Calculated properties

A neutral Cu-on-In antisite (next to 12 Cu and 4 In) in HfCu8In3 in P1 (36-atom cell, from the pure elements) was studied in PET-OMAD-S (machine-learned potential), where its formation enthalpy equals 0.39 eV.
A neutral Ag-on-Pd antisite (AgPd) (site 2 of 4) in NbPd9Ag2 in P4/mmm (24-atom host supercell, chemical potentials taken from the elemental phases) was studied in DFT-PBEsol, where its formation enthalpy equals -0.10 eV.